crystal; space group; method; atomic volume [Å3/atom]
hexagonal LaCuP; P63/mmc; PET-OMAD-S (machine-learned potential); 19.2